crystal, space group, method, magnetic moment per atom [μB per atom]
LiSbSe2, C2/c, r2SCAN+rVV10, 0.00
lanthanum niobium oxide (La2NbO4), I-4m2, r2SCAN meta-GGA, 0.01